When Zn2CdSSe2 (P1) is calculated with PBEsol, the conduction-band effective mass is 0.10 m_0.
We ran PBE+D3(BJ) on a 2D sheet of 2H-SnS2 (layer number N = 1) and found that its conduction-band effective mass is 0.38 m_0.
When a 2D sheet of Sn2ZrPtS4Se4 is calculated with r²SCAN (remark: doubtful), the conduction-band effective mass is 0.40 m_0.
We ran PBEsol on monoclinic Y3ScGaInN6 (#8) and found that its conduction-band effective mass is 0.29 m_0.